* β-Ga2Se3 (space group Cc), neutral Se vacancy (site 3 of 3), 30-atom cell: B3LYP computed width of the largest electronic gap close to EF 2.411 eV, computed ε(lowest unoccupied) − ε(highest occupied) 2.411 eV [measured: undoped Ga2Se3 (β, Cc): band gap = 1.96 eV (300 K, indirect, electroabsorption)]
* ordered BiSbSe1.5Te0.5S (space group Pm, no. 6): PET-MAD-S 1.6+D3(BJ) (machine-learned potential) volume per atom 28.0 A^3/atom
* open-framework Si (Si24), (001) surface plane, slab thickness 12.8 Å, H-passivated: DFT-PBEsol electron affinity (EA) 3.93 eV
* GaN, nitrogen-site carbon, on 1 of 18 sublattice sites: DFT-PBEsol (remark: doubtful: it includes the strain energy of another functional's geometry) substitution energy 4.13 eV
* GeO2, (101) surface slab, thickness ~7 Å, Se replacing the outermost O atoms: DFT (LDA) ionization potential 5.45 eV
* In4Ga2Se5S, neutral gallium on the indium site (site 2 of 4) in a sheet, 36 atoms/cell: DFT-PBEsol (remark: doubtful) electron affinity (EA) 4.30 eV
* MnP-type PtGe (010) (space group Pnma, no. 62), 3.7 Å thick: DFT-PBEsol surface formation energy 0.93 J/m^2
* FeNiB (space group Ima2, no. 46): DFT-PBEsol DOS within ~0.2 eV of EF 0.789 states/eV per atom, spin polarisation of the electronic states near the Fermi level -37.49 %, highest spin moment of any atom 1.863 Bohr magnetons